Computed values

We ran r²SCAN+rVV10 on rev-vdW-DF2 geometries on an ordered monolayer of the phosphonic acid C6H2F5O3P (R-PO(OH)2 → RPO3H* + H*, R = pentafluorophenyl, H* on a surface anion) on bare rutile SnO2(110) (3.11 molecules per nm², 2 per cell) (remark: not checked against measurements; sensitive to the slab's thickness; protons moved, so the layer isn't quite the equation's product) and found that its average reaction energy per adsorbate (uncoated surface and gas as reference, negative = favourable) is -4.01 eV.
We ran BEEF-vdW on rev-vdW-DF2 geometries on an ordered monolayer of the phosphonic acid C6H7O3P (R-PO(OH)2 → RPO3* + H2, R = phenyl) on bare Ta(110) (3.72 molecules per nm², 2 per cell) (remark: not checked against measurements) and found that its average reaction energy per adsorbate (uncoated surface and gas as reference, negative = favourable) is -3.96 eV and its bare-substrate work function is 5.01 eV.